First-principles data

BEEF-vdW run on χ-Co₃W, -1% uniaxial strain along [0001] finished: magnetic moment per atom = 0.23 μB per atom